First-principles data

compound; case; theory; remark; result
Zr–O bond cleavage in Zr(OH)3-OZr(OH)3 (a cluster model of ZrO2) by H2PO4⁻ in aqueous solution; with 3 more explicit water molecules and 1 mol dm⁻³ etchant, entering group attaches to the metal first, not the most favourable route found; ωB97M-V/C-PCM//B3LYP-D4; "this method missed its lab check; the metal has fewer neighbors than in many solids, so may react far more easily than its film; the metal may hold too few waters; ωB97M-V's barriers on metals are below measured ones; forms with a further bridge, which can be much lower, were left out"; Gibbs energy barrier at 25 °C (largest rise from the reactants or any minimum reached first) 76.7 kJ/mol
Al–O bond cleavage by F⁻ in the aluminum silicate cluster model Al(OH)2(H2O)-OSi(OH)3 in aqueous solution; 3 additional explicit waters, etchant concentration 1 mol/L, via initial coordination of the entering group to the metal; LC-ωPBE-D3(BJ)/SMD//B3LYP-D4; "this method missed its lab check; the metal has fewer neighbors than in many solids, so may react far more easily than its film; the metal may hold too few waters; ωB97M-V's barriers on metals are below measured ones; forms with a further bridge, which can be much lower, were left out"; "Gibbs energy barrier at 25 °C (largest rise from the reactants or any minimum reached first) 63.9 kJ/mol; log10 of the Eyring rate per bond in s⁻¹ (25 °C, 1 mol/L of etchant) 1.6"
aqueous oxidation of the Si-C bond of Si(OSiH3)3-CH3 (a cluster model of a low-k organosilicate) by H2O2 with F⁻; 3 additional explicit water molecules, 1 M preassociated etchant, stepwise oxidation; r²SCAN-D4/SMD//B3LYP-D4; this method missed its lab check; "Gibbs energy barrier at 25 °C (largest rise from the reactants or any minimum reached first) 102.5 kJ/mol; log10 of the Eyring rate per bond in s⁻¹ (25 °C, 1 mol/L of preassociated etchant) -5.2"
the aqueous cleavage of the Zr-N bond of Zr(OH)3-NHZr(OH)3 (a cluster model of the oxidised surface of a nitride of Zr) by HF; 3 further explicit waters, etchant at 1 mol/L, a path on which the metal first binds the new group; ωB97M-V/C-PCM//B3LYP-D4; "this method missed its lab check; rough, as its top isn't a saddle; the metal has fewer neighbors than in many solids, so may react far more easily than its film; the metal may hold too few waters; ωB97M-V's barriers on metals are below measured ones; forms with a further bridge, which can be much lower, were left out"; "Gibbs energy barrier at 25 °C (largest rise from the reactants or any minimum reached first) 59.1 kJ/mol; log10 of the Eyring rate per bond in s⁻¹ (25 °C, 1 mol/L of etchant) 2.4"
Si–O cleavage reaction of Si(OH)3-OH with NH2O⁻ (solvent: water); 3 extra explicit H2O, [etchant] = 1 M, associative pathway; LC-ωPBE-D3(BJ)/SMD//B3LYP-D4; this method missed its lab check; "Gibbs energy barrier at 25 °C (largest rise from the reactants or any minimum reached first) 78.5 kJ/mol; log10 of the Eyring rate per bond in s⁻¹ (25 °C, 1 mol/L of etchant) -1.0"
aqueous cleavage of the Si-N bond of SiF-NH at a corner of the cage Si4(NH)6, whose other corners bear H (a cluster model of silicon nitride) by water; 3 additional explicit water molecules, pure water, associative mechanism; LC-ωPBE-D3(BJ)/SMD//B3LYP-D4; "this method missed its lab check; ωB97M-V's Si-N barriers are far below those from measured etch rates"; "Gibbs energy barrier at 25 °C (largest rise from the reactants or any minimum reached first) 68.9 kJ/mol; log10 of the Eyring rate per bond in s⁻¹ (25 °C, in pure water) 0.7"
aqueous-phase hydrolysis of the Ga-N linkage by H3O⁺ in the GaCl2(H2O)-NH2 cluster representing GaN; 3 extra explicit H2O, [etchant] = 1 M, hydrolysis pathway; PBE0-D3(BJ)/SMD//B3LYP-D4; "this method missed its lab check; the metal has fewer neighbors than in many solids, so may react far more easily than its film; the metal may hold too few waters; ωB97M-V's barriers on metals are below measured ones"; "Gibbs energy barrier at 25 °C (largest rise from the reactants or any minimum reached first) 59.7 kJ/mol; log10 of the Eyring rate per bond in s⁻¹ (25 °C, 1 mol/L of etchant) 2.3"
the aqueous cleavage of the Si-O bond of Si(CH3)(OH)2-OH (a cluster model of a low-k organosilicate) by HF with H3O⁺; 3 further explicit waters, etchant at 1 mol/L, its parts already together, associative path; ωB97M-V/SMD//B3LYP-D4; this method missed its lab check; "Gibbs energy barrier at 25 °C (largest rise from the reactants or any minimum reached first) 65.0 kJ/mol; log10 of the Eyring rate per bond in s⁻¹ (25 °C, 1 mol/L of preassociated etchant) 1.4"